First-principles data

* dehydrated amorphous SiO₂ surface exposing strained silicon atoms and bearing 1.4 free OH groups per square nanometer, O atom (bonded to H and S; donating an H bond to O) of intact adsorbed MeSO3H, coverage 0.69 per nm²: HSE06 ΔSCF on r2SCAN+rVV10 geometries (remark: its lab check passed, but had no case like this; one small patch, and a learned potential made the glass; the surface is metastable, as it has a lower form; at best metastable, as a reacted form is lower) O 1s binding energy (referenced to the vacuum level of the adsorbate-free surface, calibrated to one measured line) 540.43 eV, XPS chemical shift of O 1s from the substrate component 2.27 eV
* gaseous ZrMeCl2, name: dichloro(methyl)zirconium: binary-encounter-Bethe (BEB) theory on Hartree-Fock orbitals with an ωB97M-V threshold (remark: not checked against measurements; Hartree-Fock's electronic state may differ from DFT's) total electron-impact ionization cross section Q_ion(8 eV) 0.0474 Å², total electron-impact ionization cross section Q_ion(10 eV) 0.317 Å², total electron-impact ionization cross section Q_ion(12 eV) 0.640 Å², total electron-impact ionization cross section Q_ion(15 eV) 2.15 Å², total electron-impact ionization cross section Q_ion(20 eV) 5.61 Å², total electron-impact ionization cross section Q_ion(30 eV) 9.82 Å²
* bare, unpassivated (0001) surface of the α polymorph of Al₂O₃, N atom (bonded to 2 C and Zr) of intact adsorbed ZrCp(NMe2)3, coverage 0.73 per nm²: PBEsol ΔSCF on r2SCAN+rVV10 geometries (remark: its lab check passed, but had no case like this; partly dissociated, with a bond stretched by over 18%; at best metastable, as a reacted form is lower) N 1s binding energy (referenced to the vacuum level of the adsorbate-free surface, calibrated to one measured line) 403.07 eV
* thermal ALD of WSi₂ on the Si-terminated (112) face of WSi₂ in its tetragonal structure (WO₂Cl₂ pulse then SiH₄ pulse), doses: 10 Pa for 2 s then 100 Pa for 10 s, with 5 s purges: a mean-field microkinetic model on rev-vdW-DF2 (worse than guessing on published processes) (remark: this model missed its lab check; some by-products' volatility is assumed; saturation is unsure, as dense layers rebuild the surface; no growth of WSi2, with solid SiO2 favoured; that may be false, as this functional puts deposition too far uphill; not yet steady) net GPC (Si, 100 °C) 0.00 atoms/nm², net GPC (W, 100 °C) 0.013 atoms/nm², net GPC (Si, 200 °C) 0.18 atoms/nm², net GPC (W, 200 °C) 0.00 atoms/nm²